First-principles data

vdW-DF2 run on HNMe2-adsorbed clean Cu(111) slab, coverage 1.14 per nm², intact finished: shortest N(adsorbate)-Cu(surface) bond length = 2.28 angstrom
ωB97M-V/C-PCM//B3LYP-D4 run on aqueous cleavage of the Si-O bond of Si(OSi(OH)3)2F-OSi(OH)3 (a cluster model of SiO2) by HF with H3O⁺, 3 further explicit waters, etchant at 1 mol/L, its parts already together, associative path (remark: this method missed its lab check) finished: relative Gibbs energy of the pre-reactive complex (25 °C, separated reactants as zero) = 22.8 kJ/mol, free energy of TS1 (Si–F formation with H transfer) relative to the isolated reactants at 25 °C = 77.2 kJ/mol, G_rel of the intermediate (adduct, 25 °C, separated reactants as reference) = 64.8 kJ/mol, Gibbs free energy of the product complex relative to the separated reactants at 25 °C = 19.5 kJ/mol
DFT-r2SCAN run on interstitial O at the coincidence interface of Si-terminated CoSi2(111) with Si-terminated 3C-SiC(111), one solute atom per 1.10 nm², matched at 9:13 surface cells, rotated by 13.9°, SiC strained by 1.5% and 1.5% (remark: not checked against measurements; an idealized interface, with no sites tried inside the SiC) finished: ΔE_FS of an interstitial solute, bulk CoSi2 site to CoSi2 fracture surface (negative if bound) = -1.58 eV
DFT-r2SCAN run on wurtzite-type AlN with magnesium substituted on 16.7% and tantalum on 8.33% of the cation sites, (0001) film at +3% biaxial strain, one quasi-random Al36Mg8Ta4N48 cell (remark: not checked against measurements) finished: c-axis longitudinal acoustic velocity with piezoelectric stiffening = 8.25 km s⁻¹
rev-vdW-DF2 run on H2O* → OH* + H* step on the Ni-terminated δ-Ni2Si(100) slab (axes b < a < c) (remark: this method missed its lab check) finished: forward activation barrier from the adsorbed reactant = 1.00 eV, transition-state level on the energy profile, with the gas-phase reactant as zero = 0.34 eV
RPBE//rev-vdW-DF2 run on reaction SiCl* + H* → HCl* + Si* on Si-terminated tetragonal MoSi2(112) precovered with 14.5 O per nm², 1.24 nm² cell (remark: the surface itself rearranges; the layer rearranges into a higher form than its reference, and a lower one may exist; the layer has a lower arrangement that the search missed; the barrier may be too high, as the path starts above the reactants' lowest state; may include a further rebuilding of the surface) finished: E_a relative to separately adsorbed reactants = 3.58 eV, E_a of the reverse step, with the products adsorbed apart as the reference = 1.23 eV
B3LYP-D4/C-PCM run on fourth intermediate in the aqueous cleavage of the Ge-N bond of Ge(OH)3-NH2 (a cluster model of the oxidised surface of a nitride of Ge) by H2O2 (keeping its O-O bond), 3 further explicit waters, etchant at 1 mol/L, associative path; at this point: adduct finished: Ge–N(leaving group) distance = 2.048 angstrom
CCSD(T)//PBE0-D3(BJ) run on gas-phase reaction cyclo[CH2CH2CH2CH2CH2] → cyclo[CH2CH2CH2CH2CH] + H finished: enthalpy of reaction at 298 K = 401.6 kJ/mol
r2SCAN-D4//ωB97X-D3(BJ) run on the gas-phase dissociative ionization e⁻ + IrCp(CO)(N2) → IrCp(CO)⁺ + N2 + 2 e⁻ (remark: not checked against measurements) finished: thermodynamic threshold (T = 0 K) = 8.60 eV
transition-state theory on optB88-vdW//r2SCAN+rVV10 run on non-crystalline Al2O3 with 7.2 surface OH groups per square nanometer, MoCl5 adsorbed on a full inhibitor layer of dichlorodimethylsilane (bound by SiMe2Cl2 + H* → SiC2H6Cl* + HCl; 3.6 per nm²), less one molecule per cell,, 1.11 nm² cell (remark: not checked against measurements; one patch of a glass that a learned potential made; the slab has a lower form; with estimated vibrations) finished: activation energy of non-dissociative desorption at 400 °C (Arrhenius) = 0.73 eV, log10 of the rate coefficient for molecular desorption in s⁻¹ at 250 °C = 9.5, log10 of the rate coefficient for molecular desorption in s⁻¹ at 400 °C = 11.1, log10 of the rate coefficient for molecular desorption in s⁻¹ at 550 °C = 12.1
rev-vdW-DF2//r2SCAN+rVV10 run on H-terminated Ge(111) (one H per surface Ge atom), etch step (*Ge)3GeH + NH3(g) → (*Ge)2GeH(NH2) + *GeH (NH3 breaking the Ge-Ge back bond), 1.25 nm² cell (remark: r2SCAN+rVV10 missed its lab check on barriers) finished: forward barrier from the adsorbed state = 2.04 eV, transition-state energy relative to the separated reactants = 1.90 eV, reverse barrier = 0.70 eV, overall energy barrier (largest rise from any state to a later one) = 2.04 eV
ωB97M-V//ωB97X-D3(BJ) run on gas-phase dissociation Mo(EtCp)(CO)2(NO) → Mo(EtCp)(CO)(NO) + CO (remark: not checked against measurements) finished: dissociation energy at 0 K = 2.03 eV
ωB97M-V with measured sublimation enthalpies and rev-vdW-DF2's formation energy of the solid run on reaction Co(iPr-dad)2(g) + SiH3CH3(g) → CoSi(s) + 2 CH3CH(CH3)NCCHNC(CH3)CH3(g) + 1/2 C2H4(g) + 4 H2(g), iPr-dad: 1,4-diisopropyl-1,4-diazabutadiene (remark: this method missed its lab check) finished: heat of reaction at 298 K (ΔH) = 3.09 eV
DFT-HSE06 run on zinc-blende AlAs in F-43m, Al on As's site, in its lowest form at each charge (remark: not checked against measurements) finished: lowest eigenvalue of the elastic dipole tensor in charge state 0 (positive for lattice expansion) = 2.6 eV, second-largest principal component of the elastic dipole tensor for charge state 0 (positive if the defect expands the lattice) = 3.6 eV, highest principal component of the elastic dipole tensor, P_max (charge state 0, positive for expansion of the host) = 8.4 eV
ωB97M-V//ωB97X-D3(BJ) run on gaseous AlMe(iBu), name: isobutyl(methyl)aluminium (remark: not checked against measurements) finished: ionization energy without geometry relaxation = 6.60 eV, vertical electron affinity (VEA) = 0.64 eV, AEA = 1.03 eV, negative-ion vertical detachment energy = 1.25 eV
ωB97M(2)//PBE0-D3(BJ) run on gas-phase reaction V(NEt2)4 + NH3 → V(NH2)(NEt2)3 + HNEt2 (remark: not checked against measurements) finished: enthalpy of reaction at 298 K = 16.2 kJ/mol
transition-state theory on HSE06-D3(BJ)//r2SCAN+rVV10 run on amorphous WO3 slab with a surface OH density of 4.1 per nm², modeling the native oxide on tungsten, MoCl5 adsorbed on a full inhibitor layer of (dimethylamino)trimethylsilane (bound by SiMe3(NMe2) + H* → SiC3H9* + C2H7N; 2.7 per nm²), 1.46 nm² cell, gas at 10 Pa (remark: not checked against measurements; one patch of a glass that a learned potential made; with estimated vibrations) finished: log10 of the equilibrium fractional coverage by the intact molecule at 400 °C, ignoring reactions = -8.8
DFT-r2SCAN run on zincblende zinc(II) selenide, Al interstitial (remark: the guest may have taken a host atom's site; this charge state isn't settled) finished: Bader charge of the Al atom in charge state +1 = 2.15 e
PBE0-D3(BJ)//ωB97X-D3(BJ) run on reaction Ru(O)H(g) → RuH(g) + O(g) (remark: not checked against measurements) finished: dissociation energy at 0 K = 4.79 eV
RPBE//rev-vdW-DF2 run on MoOBr3 on the Si-terminated (110) surface of Mo3Si (remark: the same calculation in rev-vdW-DF2 missed its lab check on binding energies; some starts fell apart, so it may be short-lived) finished: ΔG_ads (harmonic approximation, 200 °C, 10 Pa) = 0.09 eV, ΔG_ads (harmonic approximation, 300 °C, 10 Pa) = 0.41 eV, ΔG_ads (harmonic approximation, 400 °C, 10 Pa) = 0.72 eV
r2SCAN ΔSCF on r2SCAN+rVV10 geometries run on dried amorphous SiO2, with strained, exposed Si and 1.4 free OH per nm², C atom (bonded to H, 2 C and Hf; one of 5 alike) of intact adsorbed HfCp(NMe2)3, coverage 0.69 per nm² (remark: its lab check passed, but had no case like this; one small patch, and a learned potential made the glass; the surface is metastable, as it has a lower form; partly dissociated, with a bond stretched by over 18%) finished: C 1s core ionization energy (relative to the vacuum level of the surface with no adsorbate, calibrated using one experimental peak) = 290.98 eV
ωB97M-V//ωB97X-D3(BJ) run on reaction WSCl(g) → WS(g) + Cl(g) (remark: not checked against measurements; a ground state's spin is unsure) finished: dissociation energy at 0 K = 4.64 eV
DFT-r2SCAN run on Ga2O3 with an amorphous structure, Ga atom (neighbours O at 1.93, 1.97 and 1.98 Å; nearest metal Ga at 2.84 Å; 1.6 Å from the defect) with the most spin in its sphere at an O vacancy (charge +1; the missing O was bonded to 3 Ga; nearest metals Ga at 1.6 Å, Ga at 2.8 Å, Ga at 2.9 Å, Ga at 3.2 Å and Ga at 3.3 Å) (remark: a learned potential made the glass; this form is never the stable one in HSE06) finished: s contribution to the local spin moment in the PAW sphere = 0.260 electrons, n_p↑ − n_p↓ within the atomic PAW sphere = 0.110 electrons, atomic d spin population ρ_d within the PAW radius = -0.001 electrons
ωB97X-D3(BJ) run on gaseous BMeCl⁻, singlet, anion of: chloro(methyl)boron finished: E_ZPE = 1.030 eV, harmonic wavenumber of the lowest-frequency vibration = 83 cm-1, maximum harmonic vibrational wavenumber = 3096 cm-1